DFT results

r2SCAN meta-GGA gives interstitial S in ZnBe3O4 in I-42m a binding energy of one added S atom of -6.40 eV, a volume that one added S atom takes up of 23.2 Å³ and a change of the cell's net moment with one S atom added of 0.00 μB.
r2SCAN meta-GGA gives LaHfSbO6 in P312 a depth of the self-trapped hole's level of 2.15 eV and a hole self-trapping energy of 0.82 eV.